First-principles data

When Ca on Ga's site next to Ti on Ga's site in β-Ga2O3 [C2/m] (charge 0, on the Ga site with 6 O at 1.94 to 2.07 Å) is calculated with r2SCAN, the Bader charge of one O atom 3.4 Å from the defect center is -1.31 e, the average Bader charge of 3 O atoms 3.6 Å from the defect center is -1.31 e, the average Bader charge of 2 Ga atoms 4.1 Å from the defect center is 2.00 e and the average Bader charge of 2 Ga atoms 4.6 Å from the defect center is 2.00 e.
When C on Al's site next to Y on Al's site in alpha-Al2O3 [R-3c] (charge +1) is calculated with r2SCAN, the average Bader charge of 2 O atoms 2.9 Å from the defect center is -1.62 e, the Bader charge of one Al atom 3.0 Å from the defect center is 2.51 e, the Bader charge of one O atom 3.1 Å from the defect center is -1.67 e, the Bader charge of one O atom 3.2 Å from the defect center is -1.64 e, the Bader charge of one O atom 3.5 Å from the defect center is -1.60 e and the Bader charge of one O atom 3.6 Å from the defect center is -1.67 e.
When Si on Hf's site next to Y on Hf's site in monoclinic HfO2 [P21/c] (charge -1) is calculated with r2SCAN, the partial charge q from Bader analysis of one O atom 2.8 Å away from the defect center, the higher in signed value of 2 types there is -1.31 e, the Bader charge of one O atom 2.9 Å from the defect center is -1.30 e, the Bader charge of one O atom 3.1 Å from the defect center is -1.30 e, the Bader charge of one O atom 3.3 Å from the defect center is -1.37 e, the Bader charge of one O atom 3.5 Å from the defect center is -1.51 e and the Bader charge of one O atom 3.8 Å from the defect center is -1.36 e.
We ran r²SCAN on r²SCAN+rVV10 geometries on a surface O atom (bonded to H and 2 Zr, and to Hf of the adsorbate; 0.2 Å above the adsorbate-free surface's top heavy atom) beside the adsorbed product of the step O-Hf(NEtMe)3* + H2O → O-Hf(NEtMe)2(OH)* + HNEtMe (earlier: Hf(NEtMe)4 binds at O-H and loses NEtMe as HNEtMe) on OH-terminated m-ZrO2(001) (7.5 bridging OH nm⁻²) (surface concentration Γ = 0.93 nm⁻²) (remark: the product may have lower forms) and found that its O Bader charge (ground state) is -1.37 e and its final-state Bader charge of O, including the core-hole charge is -0.86 e.
We ran r2SCAN on Sr on Hf's site next to a vacancy of O in HfZrO4 [Pc] (polar orthorhombic phase, Hf and Zr in alternate (001) planes, charge -2, on the O site with 2 Hf at 2.04 to 2.13 Å and 1 Zr at 2.17 Å) (remark: the vacancy's electrons may be shared out unevenly) and found that its Bader charge of one O atom 2.4 Å from the defect center is -1.32 e, its Bader charge of one O atom 2.6 Å from the defect center is -1.33 e, its average Bader charge of 2 O atoms 2.7 Å from the defect center is -1.33 e, its Bader charge of one Hf atom 2.8 Å from the defect center is 2.21 e, its Bader charge of one Zr atom 2.8 Å from the defect center is 2.08 e and its Bader charge of one O atom 2.9 Å from the defect center is -1.33 e.
When La on Zr's site next to P on Si's site in ZrSiO4 [I41/amd] (charge -2, atom: O with 1 P at 1.57 Å, 1 Zr at 2.25 Å and 1 La at 2.35 Å, 1.5 Å from the defect) is calculated with r2SCAN, the net Bader charge on O in the ground state is -1.47 e and the Δq_Bader(O) relative to the pristine bulk is 0.01 e.
When a defect pair of C on the N site and Al on the Si site (CN–AlSi) in sinoite (Si2N2O) (charge 0, atom: O with 1 Si at 1.59 Å and 1 Al at 1.69 Å, 1.7 Å from the defect) is calculated with r2SCAN, the net Bader charge on O in the ground state is -1.62 e and the Δq_Bader(O) relative to the pristine bulk is 0.02 e.
When an O atom (in C4H13N2O3Si; bonded to H and O; accepting an H bond from O, donating an H bond to O) of the adsorbed product of the step O-SiH(NMe2)2* + O3 → O-SiH(NMe2)(NMeCH2-OOOH)* (earlier: SiH(NMe2)3 binds at O-H and loses NMe2 as HNMe2) on (101)-oriented α-cristobalite SiO2 with a single-silanol surface concentration of 4.9 × 10¹⁴ cm⁻² (surface concentration Γ = 0.61 nm⁻²) is calculated with r²SCAN on r²SCAN+rVV10 geometries (remark: the product may have lower forms), the O Bader charge (ground state) is -0.66 e.
We ran r²SCAN on r²SCAN+rVV10 geometries on an O atom (bonded to C, and to 2 Mo of the surface; one of 2 alike) of intact adsorbed Cr(CO)6 on bare Mo(110) (coverage 0.89 per nm²) and found that its O Bader charge (ground state) is -1.16 e, its final-state Bader charge of O, including the core-hole charge is -0.77 e and its screening electrons gained by the adsorbate with the core hole (Bader count, which overstates charge transfer) is 0.80.
When a surface O atom (bonded to H, and to Mo of the adsorbate; donating an H bond to O; 2.3 Å above the adsorbate-free surface's top heavy atom) beside reacted MoO2Cl2 (split into ClHMoO3 (with OH from the slab, with no bond to the surface) and Cl (on Zn)) on hydroxylated wurtzite ZnO(10-10) bearing terminal OH, bridging OH and H2O at 3.0, 3.0 and 3.0 per nm² respectively (surface concentration Γ = 0.75 nm⁻²) is calculated with r²SCAN on r²SCAN+rVV10 geometries (remark: other products may be lower), the O Bader charge (ground state) is -1.16 e.
We ran r²SCAN on r²SCAN+rVV10 geometries on an O atom (in C4H10AlO; bonded to C and Al, and to La of the surface; accepting 2 H bonds from O) of the adsorbed product of the step O-H* + AlMe2(OiPr) → O-AlMe(OiPr)* + CH4 on hydroxylated hexagonal La2O3(0001) with a surface OH concentration of 10.0 × 10¹⁴ cm⁻² (surface concentration Γ = 0.83 nm⁻²) (remark: one of several forms of this termination; the surface is metastable, as it has a lower form; the product may have lower forms; a little less sure, as it converged slowly) and found that its final-state Bader charge of O, including the core-hole charge is -0.79 e and its screening electrons gained by the adsorbate with the core hole (Bader count, which overstates charge transfer) is 0.13.
When a defect pair of a Hf vacancy defect and P on the Si site (VHf–PSi) in HfSiO4 [I41/amd, No. 141] (defect charge of -1) is calculated with r2SCAN, the q_Bader(O) at 2.9 Å from the defect centre (mean of 2 atoms, higher-valued of 2 distinct sets there) is -1.42 e, the Bader charge of one Si atom 2.9 Å from the defect center is 3.18 e, the Bader charge of one O atom 3.0 Å from the defect center is -1.44 e, the Bader charge of one O atom 3.2 Å from the defect center is -0.78 e, the Bader charge of one Hf atom 3.7 Å from the defect center is 2.72 e and the Bader charge of one Si atom 4.0 Å from the defect center is 3.19 e.
When interstitial O in PtAl2 [Fm-3m] (most stable site, O next to 3 Al, host Pt displaced off the lattice sites) is calculated with r2SCAN, the net Bader charge of oxygen is -1.76 e and the oxygen atomic volume V from Bader partitioning is 16.4 Å³.
When a defect pair of a Ge vacancy defect and F on the O site (VGe–FO) in α-quartz GeO2 [P3121, No. 152] (defect charge of -1) is calculated with r2SCAN, the Bader charge of one O atom 1.4 Å from the defect center is -0.58 e, the Bader charge of one O atom 2.3 Å from the defect center is -0.62 e, the Bader charge of one O atom 2.4 Å from the defect center is -1.22 e, the Bader charge of one Ge atom 3.0 Å from the defect center is 2.49 e, the average Bader charge of 2 Ge atoms 3.1 Å from the defect center is 2.46 e and the Bader charge of one Ge atom 3.6 Å from the defect center is 2.56 e.